Compound	Space group	System	Theory	Remark	Result
Bi1 Ca2 Mg1 Sb1	#36	-	DFT-PBEsol	-	volume 29.4 Å^3/atom
Mo2 S3 Se1	#6	atomically thin sheet, number of layers: 3	mTASK	doubtful	ionization potential (IP) 5.83 eV